{"compound": "SrTc₂As₂", "space_group": "No. 139", "method": "r2SCAN+rVV10", "density [g/cm³]": 7.09, "cohesive energy [eV atom⁻¹]": 4.84, "D(EF) [per eV per atom]": 0.576}